First-principles data

compound; space group; functional; V/N [A^3/atom]
VCl2·H2O; Cmcm; r²SCAN+rVV10; 16